DFT results

rev-vdW-DF2 gives the solid [Ru(acac)3] complex (molecular solid with P21/c symmetry, 4-formula-unit primitive cell, idealized ordered version of a disordered crystal) a density of 1.647 g/cm³ and a lattice constant along the unique axis of 7.417 Å.
r2SCAN+rVV10 gives polar orthorhombic (Pca21) ZrO2 with Ba on 6.25% of the cation sites and W on 6.25% of the cation sites (stress-free, one quasi-random Zr28Ba2W2O64 cell) a density of 6.241 g/cm³ and an effective polar phonon frequency of 237 cm-1.
r2SCAN+rVV10 predicts that monoclinic (P21/c) Hf0.5Zr0.5O2 with Cd on 6.25% of the cation sites and compensating vacancies on 3.12% of the O sites (stress-free, one quasi-random Hf15Zr15Cd2O62 cell) has a density of 7.833 g/cm³ and an effective polar phonon frequency of 343 cm-1.
rev-vdW-DF2 gives solid Zn2(C9H18NO)2(Et)2 (C9H18NO has SMILES CC1(C)CCCC(C)(C)N1[O-]) (molecular solid, space group: C2/c, formula units per primitive cell: 2) a density of 1.343 g/cm³ and a lattice constant along the unique axis of 12.501 Å.
r2SCAN+rVV10 gives tetragonal (P42/nmc) ZrO2 with Ce on 6.25% of the cation sites (clamped to the polar phase's (001) plane at +1% biaxial strain, in its own lowest orientation, one quasi-random Zr30Ce2O64 cell) a density of 6.018 g/cm³ and an effective polar phonon frequency of 180 cm-1.
r2SCAN+rVV10 gives wurtzite GaN co-doped with Zn (16.7% of cation sites) and Nb (8.33% of cation sites) (cell and ions relaxed to zero stress, single Ga36Zn8Nb4N48 SQS cell) a density of 6.060 g/cm³, an effective polar phonon frequency (perpendicular to c) of 522 cm-1 and an effective polar phonon frequency (along c) of 497 cm-1.
r2SCAN+rVV10 gives tetragonal (P42/nmc) HfO2 with Sr on 6.25% of the cation sites and compensating vacancies on 3.12% of the O sites (clamped to the polar phase's (111) plane at 0% biaxial strain, in its own lowest orientation, one quasi-random Hf30Sr2O62 cell) (remark: the tetragonal cell is distorted, and is tetragonal only on average) a density of 10.060 g/cm³ and an effective polar phonon frequency of 240 cm-1.
r2SCAN+rVV10 predicts that tetragonal (P42/nmc) ZrO2 with Lu on 12.5% of the cation sites and Nb on 12.5% of the cation sites (stress-free, one quasi-random Zr24Lu4Nb4O64 cell) has a density of 6.588 g/cm³ and an effective polar phonon frequency of 243 cm-1.
r2SCAN+rVV10 gives tetragonal (P42/nmc) Hf0.75Zr0.25O2 with Ga on 6.25% of the cation sites and compensating vacancies on 1.56% of the O sites (stress-free, one quasi-random Hf23Zr7Ga2O63 cell) (remark: the tetragonal cell is distorted, and is tetragonal only on average) a density of 9.240 g/cm³.
r2SCAN+rVV10 predicts that the P21/c monoclinic phase of Hf0.5Zr0.5O2 with Ge dopants occupying 6.25% of cation sites (epitaxial constraint: polar phase (001), biaxial strain +3%, orientation of lowest energy for this phase, 1 SQS, Hf15Zr15Ge2O64) has a density of 7.703 g/cm³ and an effective polar phonon frequency of 333 cm-1.
r2SCAN+rVV10 gives w-GaN with 6.25% Zr and 2.08% compensating vacancies on the cation sublattice (cell and ions relaxed to zero stress, single Ga44Zr3N48 SQS cell) a density of 6.004 g/cm³, an effective polar phonon frequency (perpendicular to c) of 537 cm-1 and an effective polar phonon frequency (along c) of 501 cm-1.
rev-vdW-DF2 predicts that solid Mn(CO)4(NO) (molecular crystal, space group C2/c, 2 formula units per primitive cell) (remark: the crystal's bond lengths may be wrong, to judge by measurements) has a density of 1.911 g/cm³, a lattice constant along the unique axis of 6.579 Å and a lowest optical phonon wavenumber at Γ of 36 cm-1.
r2SCAN+rVV10 gives tetragonal (P42/nmc) HfO2 with Zr on 50% of the cation sites, with the dopants filling adjacent cation planes in turn, normal to the polar phase's a axis (stress-free, Hf16Zr16O64 cell) a density of 8.331 g/cm³ and an effective polar phonon frequency of 167 cm-1.
r2SCAN+rVV10 predicts that Mg-doped monoclinic Hf0.5Zr0.5O2 (P21/c) with Mg on 6.25% of cation sites and charge-compensating vacancies on 3.12% of O sites (epitaxial constraint: polar phase (001), biaxial strain 0%, orientation of lowest energy for this phase, 1 SQS, Hf15Zr15Mg2O62) has a density of 7.680 g/cm³ and an effective polar phonon frequency of 350 cm-1.
rev-vdW-DF2 predicts that solid SiBr4 (molecular crystal, space group Pa-3, 8 formula units per primitive cell) has a density of 3.497 g/cm³, a lattice constant of 10.972 Å and a lowest optical phonon wavenumber at Γ of 24 cm-1.
r2SCAN+rVV10 predicts that wurtzite GaN co-doped with Ca (16.7% of cation sites) and Ti (16.7% of cation sites) ((0001) thin film under +2% biaxial strain, one quasirandom Ga32Ca8Ti8N48 supercell) has a density of 4.942 g/cm³, an effective polar phonon frequency (perpendicular to c) of 480 cm-1 and an effective polar phonon frequency (along c) of 437 cm-1.
r2SCAN+rVV10 gives wurtzite-type AlN substituted with beryllium on 6.25% of the cation sites and compensating nitrogen vacancies on 2.08% of the nitrogen sites (cell and ions relaxed to zero stress, single Al45Be3N47 SQS cell) a density of 3.189 g/cm³, an effective polar phonon frequency (perpendicular to c) of 662 cm-1 and an effective polar phonon frequency (along c) of 613 cm-1.
r2SCAN+rVV10 gives the polar Pca2₁ phase of HfO2 with 3.12 cat.% Ca and 6.25 cat.% Nb (cell and ions relaxed to zero stress, single Hf29Nb2CaO64 SQS cell) a density of 10.067 g/cm³ and an effective polar phonon frequency of 307 cm-1.
rev-vdW-DF2 predicts that solid Al(tBu)3 (molecular solid with P21/c symmetry, 8-formula-unit primitive cell, idealized ordered version of a disordered crystal) has a density of 0.983 g/cm³ and a lattice constant along the unique axis of 9.981 Å.
GGA-PBEsol gives hydrogen atoms inserted at random interstitial positions in Co (space group P63/mmc) (12.0 per 100 host sites, ferromagnetic initial configuration) a density of 9.32 g/cm³ and a volume change from the perfect crystal with as many sites (uncertain by 0.5 points or more) of 2.2 %.
r2SCAN+rVV10 gives tetragonal ZrO2 (P42/nmc) with cation sites 6.25% occupied by Sc and O sites 1.56% vacant for compensation and 1.56% vacant uncompensated (cell and ions relaxed to zero stress, single Zr30Sc2O62 SQS cell) a density of 5.945 g/cm³ and an effective polar phonon frequency of 224 cm-1.
rev-vdW-DF2 gives solid Zn(C11H25NPSe)2 (C11H25NPSe has SMILES CC(C)N=P([Se-])(C(C)(C)C)C(C)(C)C) (molecular crystal, space group P21) a density of 1.420 g/cm³, a lattice constant along the unique axis of 11.837 Å and a lowest optical phonon wavenumber at Γ of 15 cm-1.
rev-vdW-DF2 predicts that solid In2(mmp)2(Me)4 (molecular solid, space group: P21/c, formula units per primitive cell: 2) has a density of 1.658 g/cm³ and a lattice constant along the unique axis of 15.066 Å.
r2SCAN+rVV10 predicts that Fe-substituted wurtzite AlN (16.7% cation-site substitution) (cell and ions relaxed to zero stress, single Al40Fe8N48 SQS cell) (remark: an electronic state is unsure) has a density of 3.589 g/cm³, an effective polar phonon frequency (perpendicular to c) of 649 cm-1 and an effective polar phonon frequency (along c) of 593 cm-1.
rev-vdW-DF2 predicts that solid Mo(C11H19N2)2(NtBu)O (C11H19N2 has SMILES CC(C)(C)c1cc(C(C)(C)C)[n-]n1) (molecular solid, space group: P-1, formula units per primitive cell: 2) has a density of 1.275 g/cm³.
r2SCAN+rVV10 gives t-phase Hf0.5Zr0.5O2 (space group P42/nmc) with 6.25 cation% Sc and 3.12 cation% W (cell and ions relaxed to zero stress, single Zr15Hf14Sc2WO64 SQS cell) a density of 8.063 g/cm³ and an effective polar phonon frequency of 193 cm-1.
r2SCAN+rVV10 gives monoclinic (P21/c) Hf0.5Zr0.5O2 with Y on 12.5% of the cation sites and Nb on 12.5% of the cation sites (stress-free, one quasi-random Hf12Zr12Y4Nb4O64 cell) a density of 7.417 g/cm³ and an effective polar phonon frequency of 334 cm-1.
r2SCAN+rVV10 predicts that Sc-substituted wurtzite AlN (50% cation-site substitution) (cell and ions relaxed to zero stress, single Al24Sc24N48 SQS cell) has a density of 3.474 g/cm³, an effective polar phonon frequency (perpendicular to c) of 593 cm-1 and an effective polar phonon frequency (along c) of 400 cm-1.
r2SCAN+rVV10 gives polar orthorhombic (Pca21) ZrO2 with In on 12.5% of the cation sites and compensating vacancies on 3.12% of the O sites (stress-free, one quasi-random Zr28In4O62 cell) a density of 6.086 g/cm³ and an effective polar phonon frequency of 289 cm-1.
r2SCAN+rVV10 gives ferroelectric orthorhombic (Pca2_1) HfO2 with 3.12% uncompensated oxygen vacancies (per O site) ((001) film, ε_biaxial = -2%, Hf32O62 per cell) a density of 10.844 g/cm³ and an effective polar phonon frequency of 333 cm-1.
r²SCAN gives glassy Zr41Si11N48 (spin-degenerate calculation) (remark: not checked against measurements; a learned potential made the glass) a density of 5.44 g/cm³ and a density of states at the Fermi level of 0.15 states/(eV atom).
rev-vdW-DF2 predicts that solid C9H18N3O6Sb (SMILES CN(C)C(=O)[O][Sb]([O]C(=O)N(C)C)[O]C(=O)N(C)C) (molecular crystal, space group P21/c, 4 formula units per primitive cell) has a density of 1.868 g/cm³ and a lattice constant along the unique axis of 14.121 Å.